Mo₂TmLiO₈ (P2/c), spin-restricted / r2SCAN / density ρ: 5.81 g/cm^3
mercury tungstate (HgWO₄) (C2/c) / r2SCAN+rVV10 / heat of formation: -1.74 eV/atom [measured: formation enthalpy -937 kJ/mol, or -1.62 eV/atom (298 K)]
Nb₂Te (P4/nmm) / r2SCAN+rVV10 / elongation ratio of the Wulff shape: 1 / Wulff shape flatness: 4.43 / proportion of the equilibrium particle surface occupied by the dominant facet type: 69 % / ⟨γ⟩_Wulff: 0.56 J m⁻² / nanoparticle formation energy (size 5 nm): -0.208 eV/atom / sphericity of the Wulff shape: 0.66
InTc₂Zr₃ (P3̄m1) / r2SCAN+rVV10 / ⟨γ⟩_Wulff: 2.21 J m⁻² / proportion of the equilibrium particle surface occupied by the dominant facet type: 23 % / Wulff shape flatness: 1.017 / elongation ratio of the Wulff shape: 1 / sphericity of the Wulff shape: 0.97 / nanoparticle formation energy (size 5 nm): -0.092 eV/atom
V₃Ti₃C (Fd3̄m) / r2SCAN / density ρ: 5.33 g/cm^3 / formation energy ΔEcp relative to the most competing phases: 115 meV per atom / cohesive energy (E_coh): 5.32 eV/atom / density of states at the Fermi energy: 0.98 per eV per atom
GaZnLuO₄(1 0 0) surface (C2/m) / the study of adsorption in HSE06 (starting from r2SCAN's structures) / E_ads(F) from HSE06: 2.313 eV
zirconium monochloride (ZrCl) (R3̄m) / r2SCAN+rVV10 / elongation ratio of the Wulff shape: 1 / Wulff shape flatness: 7.57 / proportion of the equilibrium particle surface occupied by the dominant facet type: 79 % / ⟨γ⟩_Wulff: 0.34 J m⁻² / nanoparticle formation energy (size 5 nm): -1.473 eV/atom / sphericity of the Wulff shape: 0.51
Mg₂BaKSi₂ (P4mm) / r2SCAN / calculated E_gap: 0.00 eV
Al₃Ag₂Ba(112̄0) surface (P6/mmm) / r2SCAN / electron work function: 3.63 eV
Pb₂BaO₂Te (P2₁/m) / r2SCAN+rVV10 / density ρ: 7.51 g/cm^3 / formation energy ΔEcp relative to the most competing phases: -17 meV per atom / cohesive energy (E_coh): 4.39 eV/atom
In₂Mg₃Se₆ (R3̄m), neutral Vac_Mg center, Mg-rich growth conditions / r2SCAN+rVV10 / formation enthalpy: 4.76 eV
Mg₃SeS₂(1 3 3̄) surface (Cc) / r2SCAN / surface formation energy: 0.62 J m⁻²